DFT results

[vdW-DF3-opt2] Ta2WS4Se2 (P3m1): DOS within ~0.2 eV of EF = 0.601 states/eV per atom
[r2SCAN] Al3 Fe1 Zr2 (P63/mmc, #194) (remark: not the ground state; doubtful): elastic constant C44 = 86.55 GPa, maximum local spin moment = 2.433 Bohr magnetons, ν_VRH = 0.212, longitudinal sound speed in the polycrystalline material = 6.742 km s⁻¹, transverse wave speed cT in a polycrystalline solid = 4.076 km s⁻¹, Debye temperature (elastic) = 522.5 K
[PBEsol] Os2 Pu1 Sn2 (I4/mmm, #139): magnetic moment = 1.05 μB/atom
[PBEsol] Ge1 Sn1 Te2 (P4/mmm, #123): volume = 28.5 Å³ per atom
[WC] Zr2CrAg (P4/mmm) (remark: doubtful: it includes the strain energy of another functional's geometry): enthalpy of formation = 0.02 eV/atom
[PBEsol] Np1 Si1 (P21/m, #11) (remark: doubtful: this method may have relaxed the cell to another structure than the given one): maximum distance from Np to its first-shell neighbors = 3.085 Å
[PET-OMat-S (machine-learned potential)] Cr4 Ga1 (I4/m, #87) (remark: without LO-TO splitting): maximum zone-center phonon frequency (no LO-TO splitting) = 316 cm-1
[HSE06@PBE] Ag2 Al1 Ga1 Se4 (I-4, #82): calculated lowest direct bandgap = 1.779 eV